{"formula": "hydroxylated monoclinic HfO2(-111), with 2.3 terminal OH and 2.3 bridging OH per nm²", "case": "surface Hf atom (bonded to 6 O, and to N of the adsorbate; 1.8 Å below the adsorbate-free surface's top heavy atom; one of 2 alike) beside the adsorbed product of the step O-Zr(NMe2)3* + H2O → O-Zr(NMe2)2(OH)* + HNMe2 (earlier: Zr(NMe2)4 binds at O-H and loses NMe2 as HNMe2), coverage 0.76 per nm²", "xc": "PBEsol ΔSCF on r²SCAN+rVV10 geometries", "remark": "its lab check passed, but had no case like this; its calibration, in a metal, may not carry over; the product may have lower forms; less sure for a transition metal in a compound", "Hf 4f7/2 binding energy (referenced to the vacuum level of the adsorbate-free surface, calibrated to one measured line) [eV]": 20.96}